Simulation summary

[transition-state theory on r2SCAN+rVV10] bare TiN(100) surface, reaction Ru(EtCp)(NC4H4) → Ru(EtCp)* + NC4H4* (Ru(EtCp)(NC4H4) = (ethylcyclopentadienyl)(pyrrolyl)ruthenium), 1.16 nm² cell, gas at 10 Pa (remark: this method missed its lab check on sticking probabilities; a higher saddle may lie on the way; a lower, reacted state exists; an approximate top, which may be no true saddle; with estimated vibrations): Arrhenius activation energy of the reaction from the adsorbed state (250 °C) = 1.10 eV, log10 of the prefactor of the reaction from the adsorbed state in s⁻¹ (250 °C) = 13.2, log10 of the rate constant of the reaction from the adsorbed state in s⁻¹ (250 °C) = 2.6, log10 of the reverse rate constant in s⁻¹ (250 °C) = -7.1, log10 of the reaction probability per collision (250 °C) = -0.7
[transition-state theory on r2SCAN+rVV10] hydroxylated monoclinic ZrO2(-111), with 4.5 bridging OH per nm², carrying the product of O-H* + MoOF4 → O-MoOF3* + HF, reaction MoOF3* + H2 → MoHOF2* + HF, 1.33 nm² cell, gas at 10 Pa (remark: not checked against measurements; includes a rearrangement of the surface; the saddle may be that of another motion): Arrhenius activation energy of the reaction from the adsorbed state (250 °C) = 1.38 eV, log10 of the prefactor of the reaction from the adsorbed state in s⁻¹ (250 °C) = 12.3, log10 of the rate constant of the reaction from the adsorbed state in s⁻¹ (250 °C) = -1.0
[transition-state theory on optB88-vdW//r2SCAN+rVV10] a-HfO2 (6.7 OH/nm²), reaction O-H* + Hf(NMe2)4 → O-Hf(NMe2)3* + HNMe2 (Hf(NMe2)4 = tetrakis(dimethylamido)hafnium) at a full inhibitor layer of butanoic acid (bound by nPrCOOH + OH* → C4H7O2* + H2O; 5.0 per nm²), less one molecule per cell,, 1.19 nm² cell, gas at 10 Pa (remark: not checked against measurements; a surface atom is drawn up, over an unknown barrier; an unconfirmed saddle; one patch of a glass that a learned potential made; the top may be a constrained point on the way into the layer; with estimated vibrations): Arrhenius activation energy of the reaction from the adsorbed state (250 °C) = 1.22 eV, log10 of the rate constant of the reaction from the adsorbed state in s⁻¹ (250 °C) = -2.5, log10 of the reverse rate constant in s⁻¹ (250 °C) = 5.6, log10 of the reaction probability per collision (250 °C) = -11.7
[transition-state theory on r2SCAN+rVV10] bare (111) face of copper, reaction Ru(dmpd)2 → C14H21Ru* + H* (by C-H scission; Ru(dmpd)2 = bis(2,4-dimethylpentadienyl)ruthenium) at a full inhibitor layer of butanethiol (bound by BuSH → C4H9S* + ½ H2; 6.1 per nm²), less one molecule per cell,, 1.48 nm² cell, gas at 10 Pa (remark: not checked against measurements; a higher saddle may lie on the way; a surface atom is drawn up, over an unknown barrier; an unconfirmed saddle; with estimated vibrations): Arrhenius activation energy of the reaction from the adsorbed state (250 °C) = 3.71 eV, log10 of the prefactor of the reaction from the adsorbed state in s⁻¹ (250 °C) = 14.4, log10 of the rate constant of the reaction from the adsorbed state in s⁻¹ (250 °C) = -21.4, log10 of the reaction probability per collision (250 °C) = -35.4